First-principles data

formula	system	theory	remark	relative enthalpy at 298 K (vs. separated reactants) [kJ/mol]
intermediate of the gas-phase protolysis TaI5 + (CH3)2NNH2 → Ta(CH3N(CH3)NH)I4 + HI	singlet, whose only reacting bonds are the old H-N and the new Ta-N	PBE0-D3(BJ)//ωB97X-D3(BJ)	not checked against measurements	-45.0
reactant complex of the gas-phase abstraction Co(tmeda)Cl2 + O → Co(CH3N(CH2)CH2CH2N(CH3)CH3)Cl2 + OH	quartet; tmeda: tetramethylethylenediamine	ωB97M-V//ωB97X-D3(BJ)	not checked against measurements	-104.0
the reactant complex of the gas-phase protolysis Ti(CH3)Cl3 + (CH3)3CNH2 → Ti((CH3)3CNH)Cl3 + CH4	singlet	r2SCAN-D4//ωB97X-D3(BJ)	not checked against measurements	-53.7
the reactant complex of the gas-phase protolysis WBr3F2 + HF → WBr2F3 + HBr	doublet	ωB97M-V//ωB97X-D3(BJ)	not checked against measurements; strong spin-orbit coupling is left out	-49.5
intermediate in the gas-phase ligand-exchange reaction MoH(O)₂Cl + BH₃ → MoH₂(O)₂ + BH₂Cl	singlet, with both the old and the new bonds	ωB97M-V//ωB97X-D3(BJ)	not checked against measurements	-70.6
pre-reaction complex of the gas-phase protolysis Al(CH₃)₂F + HF → Al(CH₃)F₂ + CH₄	singlet	ωB97M-V//ωB97X-D3(BJ)	not checked against measurements	-48.3
reactant complex of the gas-phase protolysis Ti(N(CH3)2)3Cp + HCOOH → Ti(N(CH3)2)3(HCOO) + CpH	singlet	PBE0-D3(BJ)//ωB97X-D3(BJ)	not checked against measurements	-50.0
the reactant complex of the gas-phase ligand exchange Al(CH3)2Cl + SiH(CH3)3 → AlH(CH3)2 + SiCl(CH3)3	singlet	PBE0-D3(BJ)//ωB97X-D3(BJ)	not checked against measurements	-42.8
intermediate of the gas-phase ligand exchange Ta(N(CH3)2)5 + AlH(CH3)2 → TaH(N(CH3)2)4 + Al(N(CH3)2)(CH3)2	singlet, with both the old and the new bonds	ωB97M-V//ωB97X-D3(BJ)	not checked against measurements	-151.9
reactant complex of the gas-phase ligand exchange Ta((CH3)3CN)(N(CH3)2)3 + Al(CH3)3 → Ta((CH3)3CN)(N(CH3)2)2(CH3) + Al(N(CH3)2)(CH3)2	singlet	r2SCAN-D4//ωB97X-D3(BJ)	not checked against measurements	-94.1
intermediate in the gas-phase ligand-exchange reaction RhH₂F₄ + AlH₃ → RhH₃F₃ + AlH₂F	quartet, whose only reacting bonds are the old Rh-F and the new Al-F	ωB97M-V//ωB97X-D3(BJ)	not checked against measurements; a species has a lower, rearranged form; a species is a high-lying quartet, not what would really form	-185.5
entrance-channel complex of the gas-phase Al(C₂H₅)₃ + Cl → Al(CH₃CH)(C₂H₅)₂ + HCl abstraction	doublet	PBE0-D3(BJ)//ωB97X-D3(BJ)	not checked against measurements	-247.9